Calculated properties

1. AlB2-type B₂Pu, +1% [0001] uniaxial strain: PBEsol+SOC (remark: not the ground state) density of states within about 0.2 eV of the Fermi energy 1.335 states/eV per atom, largest single-site spin moment (m_max) 3.155 μB, maximum on-site orbital magnetic moment (absolute value) 1.718 μB
2. monoclinic AlInPSb (P2₁/m): mBEEF density of states within about 0.2 eV of the Fermi energy 0.259 states/eV per atom
3. cubic MnO₆Pb₂W (Fm3̄m): PBEsol density of states within about 0.2 eV of the Fermi energy 0.301 states/eV per atom, spin polarization P close to the Fermi level 20.56 %, largest single-site spin moment (m_max) 4.000 μB
4. tetragonal CoTa₄W₅ (P4/mmm), constrained to the Nb₅Ta₄Co lattice: PBEsol density of states within about 0.2 eV of the Fermi energy 0.718 states/eV per atom, spin polarization P close to the Fermi level -5.95 %, largest single-site spin moment (m_max) 1.276 μB